When Au1 Ba4 Pt2 Zn1 [P6̄m2, hexagonal] (biaxial ε∥ = +0.8%, (112̄0) plane) is calculated with PBEsol, the calculated bandgap is 0.0 eV.

When C3H5N3O4 [Cc] (at 3 GPa) is calculated with r2SCAN+D3(BJ), the calculated bandgap is 3.9 eV.